First-principles data

## SeS (P1), P = 3 GPa
HSEsol results
calculated smallest direct gap: 2.403 eV

## MgPbSnS3 (P3m1)
HSE results
calculated smallest direct gap: 0.977 eV

## Sr2In2Se5 (Ima2)
HSE results
calculated smallest direct gap: 0.830 eV

## C15H26O3S (P1), at 1.5 GPa
sX-LDA results
calculated smallest direct gap: 5.563 eV

## Sr3MgFe2O9 (P-3m1), -4.5% biaxial strain in the (0001) plane, other dimensions held
SOGGA11 results
calculated smallest direct gap: 0.620 eV

## Na2BeGeP2 (P3m1)
HSE results
calculated smallest direct gap: 2.398 eV

## C5H4Br2OS2 (C2/c), at 3 GPa
GW (G₀W₀@PBE) results
calculated smallest direct gap: 3.735 eV

## In2Si2O7 (P21/c)
HSE results
calculated smallest direct gap: 4.730 eV

## Cs3RbK2Bi2 (P3m1)
HSE results
calculated smallest direct gap: 0.495 eV

## MgCdZn4Te6 (P3m1)
HSE results
calculated smallest direct gap: 1.860 eV

## rhombohedral BiAlO3 (R3c), +0.5% biaxial strain parallel to (11-20)
GGA-PBEsol results
calculated smallest direct gap: 2.912 eV

## ordered Mo0.5W0.5O3 (P4mm)
GGA-PBEsol results
calculated smallest direct gap: 0.165 eV